Calculated properties

According to the RPA on a reaction (on r2SCAN's orbitals), chalcopyrite zinc silicon phosphide has a RPA reaction energy for release of solid Zn of 1.11 eV per Zn atom.